{"compound": "Rh₂In₂Ga", "space_group": "Immm", "method": "r²SCAN", "wavelength of the dip in R(λ) [nm]": 470, "R at the reflectance dip [%]": 37}
{"compound": "Y3RhIr2Zn3", "space_group": "P-62m", "method": "r²SCAN", "Rh–Zn nearest-neighbor distance [Å]": 2.61, "Ir–Zn nearest-neighbor distance [Å]": 2.72, "Y–Rh nearest-neighbor distance [Å]": 2.88}
{"compound": "Ti₂TaRh", "space_group": "P4/mmm", "method": "r²SCAN", "imaginary part of the interband dielectric function at 3 eV": 18, "imaginary part of the interband dielectric function at 5 eV": 11}
{"compound": "CaRuN₃", "space_group": "P2/m", "method": "r²SCAN", "⟨V_Bader⟩(Ca) [Å^3]": 11.9, "⟨V_Bader⟩(Ru) [Å^3]": 15.9, "⟨V_Bader⟩(N) [Å^3]": 11.9}
{"compound": "SrLaAg₁₀", "space_group": "Pmmm", "method": "r²SCAN", "real part of the relative permittivity at 633 nm": -11, "imaginary part of the relative permittivity at 633 nm": 9.4}
{"compound": "Ti₂Ni₂RhIrAl₂", "space_group": "P4̄m2", "method": "r²SCAN", "magnetic moment per atom [μB per atom]": 0.00}
{"compound": "Hf2SnN", "space_group": "R3m", "method": "r²SCAN", "real part of the relative permittivity at 633 nm": 0.30, "imaginary part of the relative permittivity at 633 nm": 18}
{"compound": "NaVCl₄", "space_group": "C2/c", "method": "r²SCAN+U+rVV10", "elastic modulus c11 [GPa]": 31.3, "elastic modulus c12 [GPa]": 22.0, "elastic modulus c13 [GPa]": 13.0, "elastic modulus c22 [GPa]": 46.0, "elastic modulus c23 [GPa]": 10.1, "elastic modulus c33 [GPa]": 33.0}
{"compound": "Y₂RhSn", "space_group": "P4/mmm", "method": "r²SCAN", "⟨V_Bader⟩(Y) [Å^3]": 16.2, "⟨V_Bader⟩(Rh) [Å^3]": 27.1, "⟨V_Bader⟩(Sn) [Å^3]": 33.8}
{"compound": "AuRhS₂", "space_group": "C2/c", "method": "r²SCAN", "conduction-band density-of-states effective mass [m0]": 0.56, "conduction-band effective DOS at 300 K [cm^-3]": 1e+19, "ΔE to next CB [eV]": 0.89, "m_h* [m0]": 0.55, "hole DOS mass m_dh [m0]": 2.2, "effective density of states for holes at T = 300 K [cm^-3]": 8.4e+19}
{"compound": "RbAg₂TaTe₄", "space_group": "Ama2", "method": "r²SCAN+rVV10", "electric field gradient V_zz at Rb [×10²¹ V/m²]": -1.63, "electric field gradient asymmetry η at the rubidium nucleus": 0.35, "absolute value of the nuclear quadrupole coupling constant of rubidium [MHz]": 5.26, "highest Rb NQR frequency [MHz]": 2.68, "electric field gradient V_zz at Ta [×10²¹ V/m²]": -4.13, "electric field gradient asymmetry η at the tantalum nucleus": 0.74}
{"compound": "GdCu₄Ag", "space_group": "F4̄3m", "method": "r²SCAN", "absorption cross section per particle volume (C_abs/V) for a small sphere immersed in water, 400 to 700 nm [μm²/μm³]": 20, "absorption cross section per particle volume (C_abs/V) for a small sphere immersed in water, 700 to 1350 nm [μm²/μm³]": 7.2}
{"compound": "(O₂)Sb(Cl₂)F₆", "space_group": "P1̄", "method": "r²SCAN+rVV10", "d_NN(O–O) [Å]": 1.17, "Sb–F nearest-neighbor distance [Å]": 1.89, "d_NN(Cl–Cl) [Å]": 1.94}
{"compound": "CaIrSn", "space_group": "Pnma", "method": "r²SCAN", "hyperbolic bandwidth [eV]": 0.00, "average interband contribution to Im(ε) in the 800–2500 nm range": 31}
{"compound": "NiIr₂", "space_group": "C2/m", "method": "r²SCAN", "Ni 3d PDOS per atom integrated over occupied states": 8.8, "Ni 3d-band center vs. E_F (occupied states) [eV]": -2.04, "Ir 5d PDOS per atom integrated over occupied states": 7.9, "Ir 5d-band center vs. E_F (occupied states) [eV]": -4.04}
{"compound": "C38H18O12S2", "space_group": "P-1", "method": "r²SCAN", "r²SCAN bandgap excluding SOC [eV]": 1.83}
{"compound": "YSc₃(BO₃)₄", "space_group": "R32", "method": "r²SCAN", "valence-band separation E_v1 − E_v2 [eV]": 0.14}
{"compound": "CaRhIrP₂", "space_group": "P3₂21", "method": "r²SCAN", "valence-band separation E_v1 − E_v2 [eV]": 0.17}
{"compound": "TiTaNbMo", "space_group": "Imm2", "method": "r²SCAN", "Nb–Mo nearest-neighbor distance [Å]": 2.67, "Ti–Mo nearest-neighbor distance [Å]": 2.71, "Ta–Mo nearest-neighbor distance [Å]": 2.82}
{"compound": "RhPtBi6", "space_group": "C2/m", "method": "r²SCAN+rVV10", "⟨V_Bader⟩(Rh) [Å^3]": 20.8, "⟨V_Bader⟩(Pt) [Å^3]": 24.6, "⟨V_Bader⟩(Bi) [Å^3]": 30.8}
{"compound": "Li₃GaAs₂", "space_group": "Ibam", "method": "r²SCAN", "absolute value of the nuclear quadrupole coupling constant of arsenic [MHz]": 104, "highest As NQR frequency [MHz]": 52.5}
{"compound": "MnPd9Zn2", "space_group": "P4/mmm", "method": "r²SCAN", "⟨V_Bader⟩(Mn) [Å^3]": 10.7, "⟨V_Bader⟩(Pd) [Å^3]": 15.8, "⟨V_Bader⟩(Zn) [Å^3]": 11.2}
{"compound": "Sc₈InAl₂", "space_group": "Immm", "method": "r²SCAN", "magnetic moment per atom [μB per atom]": 0.00}
{"compound": "YMgPt₄Ga₂", "space_group": "R3̄m", "method": "r²SCAN", "Fermi-level density of states g(E_F) in the presence of SOC [per eV per atom]": 0.45}
{"compound": "Y₂RhPt₃Ga₄", "space_group": "P4̄m2", "method": "r²SCAN", "reflectance (λ = 450 nm) [%]": 49, "reflectance (λ = 550 nm) [%]": 53, "reflectance (λ = 633 nm) [%]": 55, "reflectance (λ = 650 nm) [%]": 55}
{"compound": "Y₂Cu₂Sn", "space_group": "P4/mbm", "method": "r²SCAN", "ħω_p [eV]": 3.93, "rms Fermi velocity ⟨v_F²⟩^(1/2) [×10⁵ m/s]": 4.84, "resistivity–mean free path product (ρλ) [×10⁻¹⁶ Ω m²]": 17.4, "ω_p,min [eV]": 2.80, "plasma frequency along the direction where it is highest [eV]": 5.53, "electrical resistivity times electron mean free path (ρ·λ) for transport along the best axis [×10⁻¹⁶ Ω m²]": 9.70}
{"compound": "LaMg₂Cu₉", "space_group": "P6₃/mmc", "method": "r²SCAN", "imaginary part of the interband dielectric function at 3 eV": 9.4, "imaginary part of the interband dielectric function at 5 eV": 5.9}
{"compound": "MgZrCo₂", "space_group": "P4/mmm", "method": "r²SCAN", "volume [Å³/atom]": 15.5}
{"compound": "BaAg₆Sn₄", "space_group": "P6̄m2", "method": "r²SCAN", "unscreened free-carrier plasma energy ħω_p [eV]": 4.67, "lowest of the three principal unscreened plasma energies [eV]": 4.34, "lowest bulk plasmon energy [eV]": 10.84, "−ε′/ε″ (633 nm)": 0.89, "solar absorptance at zero transmittance [%]": 30, "daylight transmittance of a 10 nm film [%]": 33}
{"compound": "Ca₈Cr₃N₈", "space_group": "C2/m", "method": "r²SCAN", "average partial charge on calcium by Bader partitioning [e]": 1.44, "average partial charge on chromium by Bader partitioning [e]": 0.70, "average partial charge on nitrogen by Bader partitioning [e]": -1.70}
{"compound": "CeCuSi", "space_group": "P63/mmc", "method": "r²SCAN", "shear modulus μ [GPa]": 52.4, "Young's modulus [GPa]": 129, "Poisson's ratio": 0.23, "density [g/cm3]": 6.26, "bulk modulus −V(∂P/∂V) [GPa]": 79.1, "elastic anisotropy index Aᵁ": 0.23}
{"compound": "Na₃AlP₃O₉N", "space_group": "P2₁3", "method": "r²SCAN", "electric field gradient V_zz at N [×10²¹ V/m²]": -7.23, "electric field gradient asymmetry η at the nitrogen nucleus": 0.00, "absolute value of the nuclear quadrupole coupling constant of nitrogen [MHz]": 3.57, "highest N NQR frequency [MHz]": 2.68}